Simulation summary

[GGA-PBE] monoclinic ordered RbCd4As1.5P1.5 [P2/m]: energy of formation = -0.22 eV/atom